First-principles data

compound; space group; case; theory; remark; result; observed
gamma-GaSe; -; sheet, 1 layer thick; HSE06@PBE; -; ionization potential (IP) 6.3 eV; GaSe (phase not stated): ionisation energy 5.4 eV
Sc2O3 (10-11); R-3c; film 8.8 angstroms in thickness; PBEsol; -; E_vac − E_CBM 2.1 eV; -
Cd2I3Cl; R-3m; sheet, number of layers: 3; HSE06@PBE; -; E_vac − E_CBM 4.0 eV; -
MgZnO2; P3m1; (11-20) surface, 8.2 Å film; PBEsol; -; surface formation energy 1.3 J m⁻²; -
PbCdSeTe; R3m; (11-20) surface, 8.5 Å film; LAK; -; theoretical band gap 1.3 eV; -
HfZrTi2Si8; C2; -; PBEsol; doubtful: it relaxed to a cell whose proportions differ from the given one's by over 8%; density of states within about 0.4 eV of the Fermi energy 0.273 states/eV per atom; -
FeNi2 (001); P2/m; film 18.1 angstroms in thickness; EAM (force field); -; surface formation energy 1.7 J m⁻²; -
PdPtS2 (110); Pmm2; film 15.1 angstroms in thickness; PBEsol; -; surface formation energy 0.8 J m⁻²; -
Hf4C3N (11-20); R-3m; film 4.9 angstroms in thickness; PBEsol; -; surface formation energy 3.9 J m⁻²; -
LaYNb2O8; C2; Zr substituting for Nb (site 2 of 2), 25% Zr; PBE; -; "total spin magnetic moment of the cell 0.950 Bohr magnetons; largest local magnetic moment (spin contribution) 0.189 Bohr magnetons"; -
Nb3W; Fm-3m; -; PBE; -; V/N 17 Å³/atom; -
ScAg2Al (110); Fm-3m; film 4.6 angstroms in thickness; PBEsol; -; "mean distance to the closest neighbouring atom 2.734 Å; distance between the top and bottom atomic planes of the slab 2.396 Å; shortest interatomic distance 2.717 Å"; -
La2Mg17; R-3m; lutetium dopant on a lanthanum site, 1-in-4 replacement; PBEsol; -; density of states within about 0.4 eV of the Fermi energy 0.464 states/eV per atom; -
LaYSc2O6 (010); Cm; film 3.4 angstroms in thickness; LDA; -; theoretical band gap 2.9 eV; -
CuInO2; R3m; -; PBE; -; "density of states within about 0.2 eV of the Fermi energy 0.400 states/eV per atom; mean Fermi velocity ⟨vF⟩ 1.845 10⁵ m/s"; -
rutile SnO2 (001); P4_2/mnm; film 6.4 angstroms in thickness; PBEsol; -; E_vac − E_CBM 6.1 eV; SnO2 (P42/mnm): electron affinity 5 eV